{"compound": "wurtzite AlN", "space_group": "P63mc", "system": "Ti on Al's site next to Zr on Al's site, charge 0, spin 1, about Cs symmetry, nucleus: Al with 4 N at 1.88 to 1.91 Å, 3.02 Å from the atom with the most spin, mean of 2 alike", "method": "DFT-HSE06", "remark": "the ground state is unsure", "²⁷Al quadrupolar coupling constant [MHz]": -1.90, "asymmetry parameter η": 0.89, "net spin within the atom's Voronoi cell [electrons]": 0.003, "integrated s spin density inside the atomic PAW sphere [electrons]": 0.001, "l = 1 component of the spin population in the atom's PAW sphere [electrons]": 0.001}